Formula; System; Theory; Largest C-Sn-Si angle [degrees]
gaseous SnMe3(SiCl3)⁻; doublet, anion of: trimethyl(trichlorosilyl)tin; ωB97X-D3(BJ); 122